Simulation summary

Task: estimate the r²SCAN result for SiCH2 (P3m1).
Answer: mass density 1.66 g/cm³, decomposition energy ΔE_d (compound minus competing phases) 57 meV/atom and atomization energy per atom 4.41 eV/atom

Task: estimate the r²SCAN result for Ir (C2/m).
Answer: mass density 21.87 g/cm³, decomposition energy ΔE_d (compound minus competing phases) 73 meV/atom, atomization energy per atom 7.05 eV/atom and density of states at the Fermi level 0.90 per eV per atom
Experiment gives Ir (fcc, Fm-3m) a density of 22.6 g/cm³ (298 K) and a cohesive energy of 160 kcal/mol (heat of sublimation).

Task: estimate the r²SCAN result for SrSiC3 (P6/mmm).
Answer: mass density 3.38 g/cm³, decomposition energy ΔE_d (compound minus competing phases) 26 meV/atom, atomization energy per atom 6.06 eV/atom and density of states at the Fermi level 0.29 per eV per atom

Task: estimate the r2SCAN+rVV10 result for In2MgGeSb4 (I-42m).
Answer: mass density 5.14 g/cm³, decomposition energy ΔE_d (compound minus competing phases) 50 meV/atom and atomization energy per atom 2.93 eV/atom

Task: estimate the r²SCAN result for TaRuO4 (I4_1md).
Answer: mass density 8.53 g/cm³, decomposition energy ΔE_d (compound minus competing phases) 31 meV/atom, atomization energy per atom 6.46 eV/atom and density of states at the Fermi level 0.08 per eV per atom

Task: estimate the r²SCAN result for BiMgK (P4/nmm).
Answer: mass density 4.48 g/cm³, decomposition energy ΔE_d (compound minus competing phases) -148 meV/atom and atomization energy per atom 2.24 eV/atom

Q: What does r2SCAN+rVV10 give for orthorhombic Bi2S3?
A: The mass density is 6.81 g/cm³, the decomposition energy ΔE_d (compound minus competing phases) is -83 meV/atom and the atomization energy per atom is 3.32 eV/atom.
In the lab, Bi2S3 (Pnma) shows a density of 6.78 g/cm³ (bismuthinite, natural mineral) and a cohesive energy of 2.89 eV per atom (heats of formation).

Q: What does r²SCAN give for Sn2PbO6 (P4_2/mnm)?
A: The mass density is 7.85 g/cm³, the decomposition energy ΔE_d (compound minus competing phases) is 9 meV/atom and the atomization energy per atom is 4.49 eV/atom.